Computed values

[r2SCAN] BaPt2Zn3 in Cmcm: unscreened Drude plasma energy = 3.30 eV, lowest principal unscreened plasma frequency = 2.76 eV, energy of the lowest-lying plasmon = 10.90 eV, plasmonic FOM (−Re ε/Im ε) at 633 nm = 0.32, solar-weighted absorptance of an optically thick sample = 40 %, visible light transmittance of a 10 nm film = 31 %
[r2SCAN] CaSc₃In₄ in R-3m: elastic constant C11 = 117 GPa, elastic constant C12 = 42.3 GPa, elastic constant C13 = 24.0 GPa, elastic constant C33 = 132 GPa, elastic constant C44 = 20.4 GPa, elastic constant C14 = -22.3 GPa
[r2SCAN] FeRuIr2 in P4/mmm: plasma energy ħω_p = 5.05 eV, root mean square (RMS) electron velocity on the Fermi surface = 4.42 ×10⁵ m/s, product of electrical resistivity ρ and carrier mean free path λ = 9.20 ×10⁻¹⁶ Ω m², lowest free-carrier plasma energy = 3.00 eV, maximum Drude plasma frequency = 5.81 eV, ρλ product along the best axis = 7.17 ×10⁻¹⁶ Ω m²
[r²SCAN+rVV10] C3H7NO2S in P212121: electron effective mass along [001] = 1.5 m_0, electron effective mass along [010] = 3.4 m_0, electron effective mass along a = 3.5 m_0